First-principles data

Crystal & Symmetry & Case & Functional & Remark & Result \\
\hline
4H-silicon carbide & - & As–Sc complex (As_Si–Sc_Si), 4H polytype, charge 0, on the Si site with 4 C at 1.89 to 1.90 Å and the Si site with 4 C at 1.88 to 1.89 Å, atom: Sc with 4 C at 2.10 to 2.17 Å, part of the defect & PBEsol ΔSCF on r²SCAN geometries & such values missed their lab check, which had only other elements & Sc 2p BE shift referenced to the scandium-on-silicon defect with charge -1 0.40 eV \\
HfZrO4 (HZO) & Pc, monoclinic & Sc–Si complex (Sc_Hf–Si_Hf), polar orthorhombic phase, Hf and Zr in alternate (001) planes, charge -1, atom: Sc with 6 O at 2.06 to 2.23 Å, part of the defect & HSE06 ΔSCF on r²SCAN geometries & such values missed their lab check, which had only other elements & Sc 2p BE shift referenced to the scandium-on-hafnium defect with charge -1 -0.13 eV \\